At the r²SCAN level, Pd4MgO8 (R-3m, #166) shows a formation energy of -0.7 eV per atom.
According to GGA-PBEsol, Na2CsAs (R-3m, #166) has a volume of 33 Å³ per atom.